Relaxed structures from a DFT study of Sn on Cd's site at the Te core of the 30° Shockley partial in CdTe (F-43m)

They can include metastable forms and reference structures, such as a clean host or a free molecule. Learned potentials proposed many of the starting structures, and made any amorphous part.

The host after the guest has left (288 Cd and 288 Te atoms), relaxed in r2SCAN:
576
Lattice="24.8616 -22.7179 1.0841 23.4425 22.7179 -1.3517 0 0 18.5481" pbc="T T T"
Te 14.407 10.825 -0.663
Cd 33.182 11.875 -0.665
Te 30.522 10.887 -0.551
Te 19.817 7.067 -0.484
Te 27.888 7.088 -0.456
Cd 30.543 8.063 -0.529
Te 22.479 10.849 -0.487
Cd 17.09 11.759 -0.549
Cd 25.156 11.803 -0.487
Te 17.123 14.622 -0.549
Te 25.174 14.642 -0.463
Cd 19.816 15.554 -0.471
Cd 27.852 15.613 -0.506
Cd 27.956 4.257 -0.36
Cd 22.492 8.005 -0.446
Te 19.878 18.406 -0.389
Te 27.897 18.446 -0.423
Cd 22.575 19.371 -0.37
Te 30.876 -0.509 -0.13
Cd 17.529 0.47 -0.054
Cd 25.521 0.47 -0.139
Cd 33.485 0.516 -0.129
Te 20.371 -4.261 0.134
Cd 23.025 -3.312 0.061
Cd 31.1 -3.349 0.107
Te 36.619 -4.214 0.203
Te 17.773 -8.044 0.347
Cd 36.598 -7.102 0.321
Cd 15.03 -3.279 0.308
Cd 12.422 -7.084 0.615
Cd 39.329 -3.388 0.606
Te 9.74 -8.03 0.733
Te 12.398 -4.279 0.711
Cd 7.14 -3.288 0.841
Te 7.249 -0.454 0.95
Te 39.592 -0.508 0.91
Te 47.583 -0.501 0.857
Cd 44.939 0.467 0.917
Cd 4.613 0.501 1.086
Cd 12.487 0.301 1.194
Te 4.882 3.333 1.325
Cd 39.954 4.378 1.325
Cd 7.611 4.247 1.359
Te 39.931 7.178 1.408
Te 13.034 3.165 1.546
Te 7.66 7.102 1.45
Cd 37.233 0.758 1.561
Te 37.252 3.513 1.638
Cd 10.383 7.956 1.6
Cd 34.538 8.133 1.627
Te 34.535 10.941 1.643
Cd 13.064 11.787 1.643
Te 15.739 6.967 1.738
Cd 15.745 4.068 1.804
Te 31.901 7.117 1.787
Cd 18.407 7.945 1.824
Te 18.434 10.811 1.773
Te 26.505 10.864 1.829
Cd 21.114 11.762 1.829
Cd 29.174 11.831 1.773
Te 21.151 14.615 1.847
Te 29.18 14.659 1.806
Te 21.275 3.299 1.941
Cd 31.935 4.297 1.869
Te 23.863 7.079 1.876
Cd 26.53 8.03 1.862
Cd 23.835 15.576 1.859
Te 23.896 18.419 1.941
Cd 26.584 19.398 1.906
Te 29.311 3.293 1.967
Cd 23.936 4.24 1.972
Te 26.874 -0.491 2.192
Te 34.871 -0.503 2.2
Cd 21.521 0.469 2.17
Cd 29.52 0.468 2.174
Te 18.885 -0.481 2.255
Cd 24.399 -18.445 2.441
Te 24.385 -4.256 2.387
Te 32.496 -4.267 2.439
Cd 18.994 -3.308 2.436
Cd 27.052 -3.325 2.376
Te 21.712 -19.422 2.514
Te 24.471 -15.609 2.527
Cd 27.159 -14.658 2.499
Te 27.177 -11.815 2.523
Cd 29.864 -10.886 2.537
Te 21.785 -8.028 2.548
Te 29.852 -8.036 2.494
Cd 24.456 -7.09 2.486
Cd 32.539 -7.129 2.545
Cd 35.186 -3.374 2.485
Cd 19.178 -14.617 2.624
Te 35.247 -11.884 2.634
Cd 21.826 -10.855 2.57
Te 16.359 -4.276 2.62
Te 19.149 -11.801 2.669
Te 37.943 -8.055 2.656
Cd 16.424 -7.081 2.663
Cd 13.775 -10.848 2.847
Te 13.759 -8.04 2.916
Cd 40.641 -7.16 2.85
Te 40.696 -4.291 2.924
Cd 43.411 -3.37 3.015
Cd 11.088 -3.219 3.03
Cd 8.409 -7.077 3.062
Te 8.428 -4.262 3.15
Te 43.59 -0.519 3.226
Cd 40.98 0.513 3.236
Cd 8.647 0.423 3.263
Te 3.269 -0.478 3.392
Cd 0.622 0.479 3.448
Te 11.236 -0.488 3.526
Te 41.184 3.316 3.627
Te 8.931 3.278 3.674
Cd 38.592 8.121 3.739
Cd 11.702 4.03 3.886
Te 11.71 6.947 3.911
Te 35.904 7.215 3.936
Cd 35.856 4.421 3.97
Cd 14.379 7.936 4.034
Te 14.401 10.814 3.969
Cd 33.181 11.871 3.972
Te 19.813 7.056 4.147
Cd 30.543 8.061 4.108
Te 22.478 10.844 4.149
Te 30.521 10.886 4.086
Cd 17.085 11.753 4.084
Cd 25.154 11.8 4.149
Te 17.121 14.618 4.086
Cd 27.851 15.612 4.131
Te 17.201 3.227 4.154
Te 33.287 3.32 4.195
Cd 19.852 4.204 4.236
Te 27.888 7.087 4.182
Cd 22.487 7.999 4.188
Te 25.173 14.64 4.174
Cd 19.813 15.553 4.164
Te 19.878 18.405 4.247
Te 27.897 18.444 4.216
Te 14.867 -0.561 4.327
Te 25.307 3.297 4.302
Cd 27.957 4.256 4.279
Cd 22.575 19.371 4.265
Te 22.87 -0.48 4.507
Te 30.877 -0.51 4.507
Cd 25.519 0.468 4.5
Cd 33.485 0.516 4.507
Cd 17.45 0.372 4.584
Cd 28.41 -18.446 4.729
Te 28.425 -4.265 4.704
Cd 31.102 -3.351 4.745
Cd 23.016 -3.311 4.698
Te 25.711 -19.405 4.754
Cd 20.429 -18.436 4.842
Te 28.486 -15.601 4.815
Cd 31.184 -14.669 4.844
Cd 25.837 -10.874 4.843
Te 25.81 -8.035 4.806
Cd 28.488 -7.109 4.807
Te 20.358 -4.251 4.765
Te 36.619 -4.212 4.84
Te 20.473 -15.608 4.934
Cd 23.156 -14.65 4.853
Te 23.156 -11.817 4.885
Te 31.212 -11.815 4.86
Cd 33.91 -10.907 4.934
Te 33.913 -8.04 4.876
Cd 20.43 -7.075 4.866
Cd 17.804 -10.853 4.993
Te 17.768 -8.037 4.981
Cd 36.599 -7.099 4.96
Cd 15.046 -3.251 4.982
Te 15.125 -11.787 5.154
Cd 39.329 -3.387 5.244
Cd 12.419 -7.079 5.251
Te 12.402 -4.284 5.327
Te 9.739 -8.035 5.368
Cd 7.137 -3.283 5.485
Te 39.592 -0.507 5.548
Te 47.585 -0.501 5.493
Te 7.233 -0.451 5.598
Cd 44.941 0.467 5.554
Cd 4.599 0.499 5.724
Te 4.872 3.332 5.963
Cd 7.596 4.252 5.973
Cd 39.953 4.378 5.962
Te 39.93 7.179 6.045
Te 7.655 7.106 6.078
Cd 37.232 0.759 6.198
Cd 10.373 7.975 6.19
Te 13.118 3.176 6.253
Te 37.251 3.513 6.275
Cd 34.538 8.132 6.265
Te 34.534 10.94 6.281
Cd 13.069 11.782 6.278
Cd 15.777 4.165 6.421
Te 15.762 7.033 6.371
Te 31.902 7.116 6.424
Te 18.442 10.831 6.41
Cd 29.174 11.833 6.409
Te 29.182 14.661 6.443
Cd 31.936 4.296 6.506
Te 23.859 7.078 6.513
Cd 18.44 7.972 6.458
Cd 26.527 8.029 6.498
Te 26.505 10.864 6.466
Cd 21.124 11.773 6.465
Te 21.154 14.623 6.483
Cd 23.838 15.58 6.496
Cd 26.582 19.4 6.543
Cd 13.588 0.305 6.619
Te 21.267 3.3 6.573
Te 29.312 3.293 6.604
Cd 23.93 4.239 6.607
Te 23.895 18.422 6.578
Te 26.876 -0.491 6.828
Te 34.87 -0.503 6.838
Cd 21.511 0.472 6.81
Cd 29.522 0.467 6.81
Te 18.875 -0.487 6.897
Te 24.383 -4.256 7.021
Cd 27.051 -3.325 7.011
Cd 24.402 -18.445 7.079
Cd 27.161 -14.659 7.138
Te 29.852 -8.037 7.132
Cd 24.456 -7.09 7.122
Te 32.496 -4.268 7.079
Cd 35.185 -3.373 7.123
Cd 19.009 -3.31 7.09
Te 21.714 -19.422 7.152
Te 24.473 -15.609 7.166
Te 27.178 -11.816 7.161
Cd 21.825 -10.855 7.206
Cd 29.866 -10.888 7.177
Te 21.785 -8.028 7.18
Cd 32.54 -7.132 7.188
Cd 19.177 -14.616 7.26
Te 35.245 -11.871 7.258
Te 19.148 -11.8 7.303
Te 37.945 -8.058 7.292
Cd 16.423 -7.097 7.308
Te 16.374 -4.289 7.266
Cd 13.775 -10.852 7.486
Cd 40.642 -7.161 7.486
Te 13.757 -8.043 7.551
Te 40.697 -4.292 7.561
Cd 8.413 -7.077 7.695
Cd 43.412 -3.37 7.651
Cd 11.125 -3.282 7.671
Te 8.441 -4.26 7.785
Te 43.591 -0.52 7.862
Cd 8.578 0.532 7.898
Cd 40.981 0.514 7.873
Te 3.265 -0.476 8.035
Te 11.187 -0.479 7.965
Cd 0.618 0.48 8.088
Te 8.948 3.341 8.3
Te 41.184 3.317 8.264
Cd 38.592 8.12 8.377
Cd 11.717 4.174 8.5
Te 11.701 7.043 8.533
Cd 35.856 4.42 8.607
Te 35.904 7.214 8.574
Te 14.407 10.826 8.611
Cd 33.181 11.873 8.609
Cd 14.398 7.949 8.686
Cd 30.543 8.062 8.745
Te 30.521 10.886 8.723
Cd 17.09 11.76 8.725
Te 17.123 14.623 8.725
Te 17.212 3.28 8.784
Te 33.287 3.32 8.833
Te 19.817 7.068 8.79
Te 27.888 7.088 8.818
Cd 22.492 8.005 8.828
Te 22.479 10.85 8.787
Cd 25.156 11.803 8.786
Te 25.174 14.642 8.811
Cd 19.816 15.554 8.803
Cd 27.852 15.613 8.768
Te 25.305 3.298 8.936
Cd 19.879 4.22 8.881
Cd 27.956 4.257 8.914
Te 19.878 18.407 8.885
Te 27.897 18.445 8.85
Cd 22.576 19.371 8.904
Te 14.905 -0.508 9.127
Te 22.874 -0.481 9.139
Te 30.876 -0.509 9.145
Cd 25.522 0.47 9.135
Cd 33.485 0.516 9.145
Cd 17.524 0.469 9.219
Te 28.423 -4.264 9.341
Cd 23.025 -3.311 9.335
Te 25.711 -19.405 9.392
Cd 28.411 -18.445 9.371
Te 25.808 -8.034 9.443
Cd 28.486 -7.108 9.444
Te 20.371 -4.261 9.408
Cd 31.1 -3.349 9.381
Cd 20.429 -18.435 9.478
Te 28.491 -15.6 9.454
Cd 31.193 -14.676 9.486
Cd 23.154 -14.649 9.489
Te 23.154 -11.815 9.521
Te 31.214 -11.821 9.499
Cd 25.835 -10.873 9.479
Te 33.916 -8.052 9.514
Cd 20.435 -7.084 9.503
Te 36.619 -4.214 9.477
Te 20.472 -15.607 9.57
Cd 17.805 -10.858 9.631
Cd 33.915 -10.924 9.578
Te 17.773 -8.043 9.623
Cd 36.598 -7.102 9.595
Cd 15.028 -3.284 9.582
Te 15.125 -11.789 9.792
Cd 12.421 -7.089 9.887
Cd 39.329 -3.388 9.88
Te 9.739 -8.031 10.007
Te 12.397 -4.285 9.984
Cd 7.139 -3.288 10.114
Te 47.583 -0.501 10.131
Te 7.247 -0.454 10.223
Te 39.592 -0.508 10.184
Cd 44.939 0.467 10.192
Cd 4.611 0.5 10.359
Cd 12.499 0.298 10.461
Te 4.883 3.332 10.6
Cd 7.613 4.246 10.633
Cd 39.954 4.378 10.599
Te 7.661 7.101 10.724
Te 39.931 7.179 10.683
Cd 37.233 0.759 10.835
Te 13.034 3.166 10.819
Te 37.252 3.513 10.913
Cd 10.383 7.955 10.874
Cd 34.538 8.133 10.902
Te 34.535 10.941 10.918
Cd 13.064 11.787 10.917
Te 15.739 6.97 11.012
Te 18.434 10.812 11.048
Cd 29.174 11.831 11.047
Cd 15.743 4.073 11.078
Cd 31.935 4.297 11.143
Te 31.901 7.117 11.061
Cd 18.408 7.947 11.098
Cd 26.53 8.029 11.136
Te 26.505 10.864 11.103
Cd 21.114 11.763 11.103
Te 21.151 14.615 11.121
Te 29.179 14.658 11.08
Cd 23.835 15.577 11.133
Te 21.274 3.299 11.215
Te 29.31 3.293 11.241
Cd 23.936 4.24 11.246
Te 23.863 7.079 11.15
Te 23.896 18.42 11.215
Cd 26.585 19.398 11.18
Cd 21.519 0.469 11.444
Cd 29.52 0.468 11.449
Te 18.884 -0.479 11.529
Te 26.874 -0.491 11.467
Te 34.871 -0.503 11.474
Cd 27.052 -3.325 11.65
Cd 24.399 -18.445 11.716
Te 24.384 -4.256 11.662
Te 32.496 -4.266 11.714
Cd 18.994 -3.306 11.71
Te 21.712 -19.422 11.788
Te 24.471 -15.609 11.801
Cd 27.16 -14.658 11.773
Te 27.177 -11.815 11.797
Cd 21.826 -10.855 11.845
Cd 29.864 -10.886 11.811
Te 21.785 -8.028 11.822
Te 29.852 -8.036 11.767
Cd 24.456 -7.09 11.76
Cd 32.539 -7.129 11.819
Cd 35.186 -3.374 11.759
Cd 19.178 -14.617 11.898
Te 35.247 -11.884 11.908
Te 19.149 -11.8 11.943
Te 37.943 -8.055 11.93
Cd 16.422 -7.079 11.938
Te 16.359 -4.274 11.897
Cd 13.775 -10.847 12.122
Cd 40.641 -7.16 12.124
Te 13.759 -8.039 12.191
Te 40.696 -4.291 12.198
Cd 8.408 -7.078 12.336
Cd 43.411 -3.37 12.289
Cd 11.085 -3.222 12.3
Te 8.426 -4.264 12.424
Te 43.59 -0.519 12.5
Cd 8.647 0.423 12.536
Cd 40.981 0.513 12.51
Te 3.27 -0.478 12.667
Cd 0.623 0.479 12.722
Te 11.237 -0.49 12.791
Te 8.933 3.278 12.949
Te 41.184 3.316 12.901
Cd 38.591 8.121 13.014
Cd 11.706 4.028 13.162
Cd 35.856 4.421 13.244
Te 11.71 6.946 13.187
Te 35.904 7.215 13.21
Te 14.401 10.815 13.243
Cd 33.181 11.872 13.246
Cd 14.379 7.938 13.309
Te 17.201 3.229 13.427
Te 19.813 7.056 13.421
Cd 30.543 8.062 13.383
Te 22.478 10.844 13.423
Te 30.521 10.886 13.36
Cd 17.085 11.753 13.358
Cd 25.154 11.801 13.423
Te 17.121 14.618 13.36
Te 25.173 14.64 13.448
Cd 19.813 15.553 13.439
Cd 27.851 15.612 13.405
Te 33.287 3.32 13.469
Cd 19.852 4.205 13.51
Te 27.888 7.087 13.456
Cd 22.487 7.999 13.462
Te 19.878 18.405 13.521
Te 27.897 18.444 13.491
Cd 22.575 19.371 13.539
Te 14.863 -0.554 13.6
Te 25.306 3.297 13.576
Cd 27.957 4.256 13.552
Te 22.869 -0.48 13.781
Te 30.877 -0.51 13.781
Cd 25.518 0.468 13.774
Cd 33.486 0.516 13.781
Cd 17.447 0.374 13.857
Te 25.711 -19.405 14.027
Cd 28.411 -18.446 14.002
Te 20.358 -4.251 14.039
Te 28.425 -4.265 13.978
Cd 31.102 -3.351 14.019
Cd 23.016 -3.311 13.972
Cd 20.429 -18.436 14.116
Te 28.487 -15.601 14.089
Cd 23.156 -14.65 14.126
Cd 31.184 -14.669 14.118
Te 31.212 -11.815 14.134
Cd 25.837 -10.874 14.117
Te 25.81 -8.035 14.08
Te 33.914 -8.04 14.149
Cd 20.43 -7.075 14.14
Cd 28.489 -7.109 14.081
Te 36.62 -4.212 14.115
Te 20.473 -15.609 14.207
Te 23.157 -11.817 14.158
Cd 33.91 -10.907 14.208
Cd 36.599 -7.099 14.234
Cd 17.803 -10.851 14.267
Te 17.767 -8.035 14.256
Cd 15.042 -3.245 14.255
Te 15.124 -11.787 14.428
Cd 12.419 -7.076 14.526
Cd 39.329 -3.387 14.518
Te 9.74 -8.034 14.643
Te 12.399 -4.281 14.602
Cd 7.137 -3.283 14.76
Te 39.592 -0.508 14.822
Te 47.586 -0.501 14.767
Cd 44.941 0.467 14.828
Te 7.236 -0.451 14.874
Cd 4.602 0.499 14.998
Te 4.872 3.332 15.237
Cd 7.596 4.253 15.246
Cd 39.953 4.378 15.236
Te 39.93 7.179 15.319
Te 7.655 7.106 15.352
Cd 37.232 0.759 15.472
Te 13.12 3.181 15.529
Te 37.251 3.513 15.549
Cd 10.374 7.975 15.465
Cd 34.539 8.133 15.539
Te 15.763 7.034 15.645
Te 34.534 10.941 15.555
Cd 13.069 11.782 15.553
Cd 15.78 4.167 15.694
Te 31.902 7.116 15.698
Cd 18.441 7.973 15.732
Te 18.443 10.832 15.684
Te 26.505 10.865 15.74
Cd 21.124 11.773 15.739
Cd 29.174 11.834 15.684
Te 29.183 14.662 15.717
Te 21.266 3.299 15.847
Cd 31.936 4.296 15.78
Te 23.859 7.078 15.787
Cd 26.527 8.03 15.773
Te 21.154 14.623 15.757
Cd 23.838 15.58 15.77
Cd 26.582 19.401 15.817
Cd 13.609 0.313 15.905
Te 29.312 3.293 15.878
Cd 23.93 4.239 15.881
Te 23.895 18.422 15.852
Te 26.876 -0.491 16.102
Te 34.87 -0.503 16.112
Cd 21.507 0.472 16.085
Cd 29.522 0.468 16.084
Te 18.872 -0.488 16.17
Te 24.384 -4.257 16.295
Cd 27.051 -3.325 16.285
Te 21.714 -19.422 16.426
Cd 24.402 -18.445 16.353
Te 24.473 -15.609 16.439
Cd 27.161 -14.659 16.412
Te 27.178 -11.816 16.435
Te 29.852 -8.037 16.406
Cd 24.456 -7.091 16.396
Te 32.496 -4.268 16.353
Cd 35.185 -3.373 16.397
Cd 19.01 -3.311 16.365
Cd 19.177 -14.616 16.533
Te 35.246 -11.871 16.533
Cd 21.825 -10.855 16.479
Cd 29.866 -10.888 16.451
Te 21.785 -8.028 16.454
Cd 32.54 -7.132 16.461
Te 16.372 -4.285 16.538
Te 19.148 -11.8 16.577
Te 37.945 -8.058 16.567
Cd 16.422 -7.094 16.583
Cd 13.774 -10.85 16.76
Te 13.756 -8.041 16.826
Cd 40.642 -7.161 16.761
Te 40.697 -4.292 16.835
Cd 43.412 -3.371 16.925
Cd 11.125 -3.273 16.948
Cd 8.414 -7.075 16.969
Te 8.442 -4.258 17.059
Te 43.591 -0.52 17.136
Cd 40.982 0.513 17.147
Te 11.194 -0.468 17.237
Cd 8.581 0.533 17.174
Te 3.267 -0.476 17.309
Cd 0.62 0.479 17.362
Te 41.184 3.317 17.538
Te 8.947 3.343 17.574
Cd 38.592 8.119 17.651
Cd 11.717 4.173 17.777
Te 11.701 7.042 17.808
Te 35.904 7.214 17.848
Cd 35.856 4.42 17.881
Cd 14.398 7.948 17.96
Te 17.213 3.279 18.056
Te 33.287 3.32 18.107
Te 25.305 3.298 18.21
Cd 19.88 4.219 18.155
Te 14.905 -0.498 18.421
Te 22.874 -0.482 18.412
Cd 28.411 -18.445 18.644
Te 28.423 -4.264 18.615
Te 25.711 -19.405 18.666
Te 28.491 -15.6 18.728
Te 25.808 -8.034 18.717
Cd 28.487 -7.108 18.718
Cd 20.429 -18.435 18.752
Te 20.472 -15.608 18.844
Cd 31.192 -14.676 18.76
Cd 23.154 -14.649 18.763
Te 23.155 -11.815 18.795
Te 31.214 -11.821 18.773
Cd 25.835 -10.874 18.753
Te 33.915 -8.051 18.788
Cd 20.436 -7.085 18.777
Cd 17.806 -10.859 18.905
Cd 33.915 -10.924 18.852
Te 15.125 -11.789 19.066
